Computed values

At the TASK level, the Hf-Cr-Al compound HfCrAl6 in P4/mmm shows a density of states N(E) averaged over approximately EF ± 0.2 eV of 0.275 states/eV per atom, a spin polarization around the Fermi energy of -30.24 % and a highest spin moment of any atom of 3.217 μ_B. At the HSE level, LiNiC2O6 in R-3 (remark: doubtful: the run may have ended in a false, metastable or unconverged electronic or spin state) shows a density of states N(E) averaged over approximately EF ± 0.2 eV of 0.112 states/eV per atom and a spin polarization around the Fermi energy of 100 %. According to GGA-PBEsol, HoCo3B2 in P6/mmm (remark: doubtful) has a density of states N(E) averaged over approximately EF ± 0.2 eV of 1.380 states/eV per atom and a spin polarization around the Fermi energy of -64.73 %. According to LDA (VWN), the titanium telluride Ti7Te in Fm-3m (under 12 GPa pressure) has a density of states N(E) averaged over approximately EF ± 0.2 eV of 1.272 states/eV per atom.